{"compound": "HfOSe", "space_group": "No. 129", "method": "SevenNet-0 (machine-learned potential)", "volume [A^3/atom]": 15.0}
{"compound": "WMnFeAl", "space_group": "F-43m", "method": "BEEF-vdW", "ΔHf [eV/atom]": -0.26}
{"compound": "MgScNiCu", "space_group": "F-43m", "method": "DFT (PBEsol)", "second-order elastic constant C44 [GPa]": 53.41, "Drude plasma energy ħω_p averaged over directions [eV]": 5.986, "⟨ρλ⟩ (orientational average) [10⁻¹⁶ Ω m²]": 7.969, "ν_VRH": 0.316, "isotropic aggregate VP [km/s]": 5.392, "isotropic aggregate VS [km/s]": 2.796}
{"compound": "Ag2CdGeSeTe3", "space_group": "No. 8", "system": "+2% uniaxial strain along [100]", "method": "DFT (PBEsol)", "softest optical mode frequency at q = 0 (negative if unstable) [cm^-1]": 26.81}
{"compound": "PdTeIBr", "space_group": "No. 11", "method": "r2SCAN+D3(BJ)", "theoretical bandgap [eV]": 0.18}
{"compound": "Pb2ZnSnTe4", "space_group": "R3m", "method": "vdW-DF-C09", "near-Fermi-level density of states (DOS, window half-width ≈ 0.2 eV) [states/eV per atom]": 0.105}
{"compound": "Sr2CaO3", "space_group": "No. 164", "system": "+1% biaxial strain in the (0001) plane, other dimensions held", "method": "rSCAN", "theoretical minimum direct band gap [eV]": 3.988}
{"compound": "WSi5C6", "space_group": "No. 156", "method": "DFT (PBEsol)", "near-Fermi-level density of states (DOS, window half-width ≈ 0.4 eV) [states/eV per atom]": 0.181, "G_VRH [GPa]": 153.5, "VRH Young's modulus [GPa]": 376.0, "second-order elastic constant C11 [GPa]": 468.2, "second-order elastic constant C12 [GPa]": 125.9, "second-order elastic constant C13 [GPa]": 84.93}
{"compound": "MgHg3S2Se2", "space_group": "No. 166", "method": "BEEF-vdW", "remark": "doubtful: it includes the strain energy of another functional's geometry", "ΔHf [eV/atom]": -0.26}
{"compound": "LaScIn2O6", "space_group": "No. 148", "system": "on the lattice of LaAlIn2O6", "method": "DFT (PBEsol)", "total (electronic + ionic) dielectric constant": 14.2}
{"compound": "RhGa2In", "space_group": "No. 119", "method": "DFT (PBEsol)", "volume [A^3/atom]": 16.3}
{"compound": "Hf2V3Co", "space_group": "No. 166", "method": "r2SCAN meta-GGA", "near-Fermi-level density of states (DOS, window half-width ≈ 0.2 eV) [states/eV per atom]": 0.639, "Drude plasma energy ħω_p averaged over directions [eV]": 2.736, "ab-plane unscreened plasma frequency [eV]": 2.601, "free-carrier plasma energy in the c direction [eV]": 2.989, "⟨ρλ⟩ (orientational average) [10⁻¹⁶ Ω m²]": 22.01, "in-plane ρλ product [10⁻¹⁶ Ω m²]": 25.45}
{"compound": "In4SSe3Te2", "space_group": "No. 160", "method": "DFT-LDA", "remark": "doubtful: it includes the strain energy of another functional's geometry", "ΔHf [eV/atom]": -0.44}
{"compound": "V2Ni2PtPd", "space_group": "Pmm2", "system": "-0.5% biaxial strain in the (100) plane", "method": "r2SCAN meta-GGA", "length of lattice vector a [Å]": 2.678, "lattice parameter b [Å]": 3.569, "unit cell dimension c [Å]": 7.960, "mass per unit volume [g/cm3]": 11.36, "average nearest-neighbor distance ⟨dNN⟩ [Å]": 2.560, "shortest Pd–neighbor distance in the first coordination shell [Å]": 2.591}
{"compound": "LiVPtZn", "space_group": "F-43m", "method": "r2SCAN meta-GGA", "volume [A^3/atom]": 13.4}
{"compound": "InGa2AlAs4", "space_group": "I-42m", "method": "BEEF-vdW", "softest optical mode frequency at q = 0 (negative if unstable) [cm^-1]": 66.49}